Density, by material and method

### LiYW2O8 (P2/c)
| source | value | notes |
|---|---|---|
| r²SCAN | 6.73 g/cm³ | calculated |
| expt. | 6.73 g/cm³ | wolframite type, single crystal |

### Na3AsS3 (P213)
| source | value | notes |
|---|---|---|
| r²SCAN | 2.57 g/cm³ | calculated |
| r2SCAN+rVV10 | 2.63 g/cm³ | calculated |
| expt. | 2.47 g/cm³ | - |

### orthorhombic Cr2B
| source | value | notes |
|---|---|---|
| GGA-PBEsol | 6.96 g/cm³ | calculated |
| r²SCAN | 6.74 g/cm³ | calculated |
| GGA-PBE | 6.76 g/cm³ | calculated |
| expt. | 6.58 g/cm³ | orthorhombic, theoretical density |
| expt. | 6.53 g/cm³ | orthorhombic, calculated from lattice constants |

### rock-salt ScP (Fm-3m)
| source | value | notes |
|---|---|---|
| r²SCAN | 3.35 g/cm³ | calculated |
| GGA-PBEsol | 3.485 g/cm³ | calculated |
| GGA-PBE | 3.36 g/cm³ | calculated |
| expt. | 3.28 g/cm³ | X-ray |
| expt. | 3.365 g/cm³ | NaCl type, powder, x-ray density |